First-principles data

Task: estimate the PBEsol ΔSCF on r²SCAN+rVV10 geometries result for a Cl atom (bonded to Mo, and to 2 Ru of the surface) of intact adsorbed MoOCl4 on (0001) face of ruthenium with 25% of its hcp hollows filled by oxygen in a 2×2 superstructure (coverage 0.99 × 10¹⁴ cm⁻²) (remark: its lab check passed, but had no case like this; at best metastable, as a reacted form is lower).
Answer: chlorine 2p3/2 electron binding energy below the Fermi level after calibration against a single experimental peak 198.92 eV

Q: What does HSE06 on r²SCAN+rVV10 geometries give for a 5-layer stack of MoS2 in AbA BcB CaC BcB CaC stacking (site letters run upward through the stack, cations lowercase and anions uppercase) (remark: not checked against measurements)?
A: The energy of the conduction band bottom at K with the top-side vacuum level set to zero is -4.315 eV, the layer 1 contribution to the CBM (layers counted from the bottom) is 100 %, the layer 2 contribution to the CBM (layers counted from the bottom) is 0.00 %, the layer 3 contribution to the CBM (layers counted from the bottom) is 0.00 %, the layer 4 contribution to the CBM (layers counted from the bottom) is 0.00 % and the layer 5 contribution to the CBM (layers counted from the bottom) is 0.00 %.

Task: estimate the r²SCAN+rVV10//rev-vdW-DF2 result for Al(acac)Cl adsorbed on Al/Rh-terminated RhAl(110) (acac: acetylacetonate) (remark: the same calculation in rev-vdW-DF2 missed its lab check).
Answer: formation energy relative to Al(s), CH$_4$(g), H$_2$O(g), HCl(g) and H$_2$(g) 0.77 eV

Task: estimate the RPBE//rev-vdW-DF2 result for the reaction CH3CCH* → CH3C* + CH* on Si-terminated C54-TiSi2(111) (remark: not checked against measurements).
Answer: reaction energy with each species adsorbed separately 0.72 eV